r²SCAN+rVV10 gives tetragonal AuNi in P4/nmm (at 4 GPa) a D(E) averaged from about 0.2 eV below to about 0.2 eV above E_F of 0.707 states/eV per atom, an average Fermi velocity of 3.367 10⁵ m/s, a spin polarisation in the vicinity of the Fermi level of -61.50 % and a maximum atom-resolved spin moment of 0.676 μ_B.
r2SCAN meta-GGA gives tetragonal ZnCu2Hf in P4/mmm a D(E) averaged from about 0.2 eV below to about 0.2 eV above E_F of 0.767 states/eV per atom, an orientationally averaged unscreened plasma frequency of 6.095 eV, a bare in-plane plasma frequency ω_p,ab of 5.555 eV, a ħω_p,c of 7.052 eV, a directionally averaged resistivity–mean free path product of 7.544 10⁻¹⁶ Ω m² and a ρ_0λ within the basal plane of 8.709 10⁻¹⁶ Ω m².
PBEsol+SOC predicts that MnNiO2 in Cmmm has a D(E) averaged from about 0.2 eV below to about 0.2 eV above E_F of 0.659 states/eV per atom, a maximum atom-resolved spin moment of 4.014 μ_B and a maximum magnitude of the site-projected orbital moment of 0.109 μ_B.
LAK predicts that tetragonal In2AgZr in P4/mmm has a D(E) averaged from about 0.2 eV below to about 0.2 eV above E_F of 0.337 states/eV per atom and an average Fermi velocity of 6.415 10⁵ m/s.
HSE06 hybrid DFT predicts that tetragonal Rh3Nb2Mg in P4/mmm has a D(E) averaged from about 0.2 eV below to about 0.2 eV above E_F of 0.692 states/eV per atom.
HSE06+D3(BJ) gives trigonal Zr2HfSe3Te3 in P3m1 (at 1.5 GPa) a D(E) averaged from about 0.2 eV below to about 0.2 eV above E_F of 0.172 states/eV per atom.
HSE06 hybrid DFT gives Hf4CN3 in Cmmm (on the lattice of Ti4CN3) a D(E) averaged from about 0.2 eV below to about 0.2 eV above E_F of 0.186 states/eV per atom.
vdW-DF-cx predicts that tetragonal PdIrHf2 in I4/mmm has a D(E) averaged from about 0.2 eV below to about 0.2 eV above E_F of 0.785 states/eV per atom and an average Fermi velocity of 4.905 10⁵ m/s.
TASK gives rhombohedral In5N2P2As in R3m a D(E) averaged from about 0.2 eV below to about 0.2 eV above E_F of 0.061 states/eV per atom.
DFT-LDA predicts that monoclinic Pt2SnS2Se4 in C2/m (remark: doubtful: it relaxed to a cell whose proportions differ from the given one's by over 8%) has a D(E) averaged from about 0.2 eV below to about 0.2 eV above E_F of 0.115 states/eV per atom.
HSE06 hybrid DFT gives rhombohedral Ga5N2P2Sb in R3m (remark: doubtful) a D(E) averaged from about 0.2 eV below to about 0.2 eV above E_F of 0.133 states/eV per atom.
HSE06 hybrid DFT gives CoSb2 in I4/mcm a D(E) averaged from about 0.2 eV below to about 0.2 eV above E_F of 0.678 states/eV per atom.